Calculated properties

## α-cristobalite SiO₂ (101) with a trimethylsiloxy grafting density of 2.4 nm⁻² and a surface OH density of 2.4 nm⁻², Cl atom (bonded to Mo; one of 3 alike) of intact adsorbed MoCl5, coverage 0.61 per nm²
PBEsol ΔSCF on r2SCAN+rVV10 geometries results
remark: its lab check passed, but had no case like this; one of several forms of this termination; less sure, as electrons probably drifted into a level that the hole pulls down
Cl 2p3/2 BE (vs. E_vac of the adsorbate-free surface, one-point calibration to experiment): 204.24 eV

## HfO2 (space group Pca21), C on O's site next to La on Hf's site, charge 0, spin 1/2, on the O site with 4 Hf at a mean 2.18 Å, about C1 symmetry, nucleus: La with 7 O at 2.28 to 2.77 Å and 1 C at 2.58 Å, part of the defect, 2.58 Å from the atom with the most spin
HSE06 results
remark: the electron may be partly the host's own; the isotropic part lacks core polarization
¹³⁹La isotropic hyperfine coupling constant: -16.1 MHz
b(¹³⁹La) (A∥ = a_iso + 2b): 7.43 MHz

## layered hexagonal (flat-constrained) AlN anion-doped with O on 6.25% of anion sites and charge-compensated by vacancies on 2.08% of cation sites, clamped to the wurtzite phase's (0001) plane at -3% biaxial strain, Al47N45O3 cell
HSE06 on r2SCAN+rVV10 geometries results
remark: this method missed its lab check
calculated band-gap energy (counting any defect levels): 5.10 eV

## the reaction Ni(EtCp)2* → Ni(cyclo[C(CHCH3)CHCHCHCH])(EtCp)* + H* on Al-terminated Ni2Al3(10-11)
r2SCAN+rVV10//rev-vdW-DF2 results
remark: this method puts whole depositions too far uphill
reaction energy for separately adsorbed reactants and products: -2.64 eV

## amorphous InGaZnO_x (In/Ga/Zn molar ratio 4/1/1), O atom (bonded to 3 In and 1 Ga; 3.62 Å from the defect) at an O vacancy (charge 0; the missing O was bonded to 3 In and 1 Zn; nearest metals In at 1.9 Å, In at 2.2 Å, Zn at 2.5 Å, In at 2.6 Å and Ga at 3.2 Å)
r2SCAN results
remark: not checked against measurements; a learned potential made the glass; with the core hole its sign may differ
O 1s binding energy shift without final-state effects, relative to the O average in the defect-free film: 0.28 eV
initial-state O 1s core-level binding energy shift relative to the same atom in the defect-free structure: -0.14 eV

## MgZnO2 (Pmc21) with Ga on 12.5% of the Mg sites (2.6×10²¹ cm⁻³), ordered alloy, periodic array of neutral dopants, at the undoped r2SCAN lattice, site symmetry m
r2SCAN results
remark: not checked against measurements
mean NN distance d_NN of Ga: 1.887 angstrom
shortest Ga nearest-neighbor distance: 1.883 angstrom
maximum nearest-neighbor (NN) distance d_max of Ga: 1.891 angstrom
Ga displacement from the substitutional site: 0.02 angstrom
mean undoped-host bond length at the substitution site: 1.964 angstrom

## Ge(111), with one Br on each top Ge atom, etch step (*Ge)3GeBr + HF(g) → (*Ge)3GeF + HBr(g) (HF replacing Br), 1.25 nm² cell
ωB97M-V//r2SCAN+rVV10 with a CCSD(T) cluster correction results
remark: not checked against measurements
adsorption energy before reaction (negative if bound): -0.17 eV
overall reaction energy, separated reactants to separated products: 0.63 eV
energy of reaction from the isolated reactants to the adsorbed products, without desorption: 0.35 eV
desorption energy (E_des) of the gas-phase product: 0.28 eV

## bare anatase TiO2(101), F atom (bonded to B; one of 2 alike) of intact adsorbed BF3, coverage 0.86 per nm²
r2SCAN+rVV10 results
d(F–B): 1.35 angstrom
height z (z = 0 at the top heavy atom of the adsorbate-free surface): 2.1 angstrom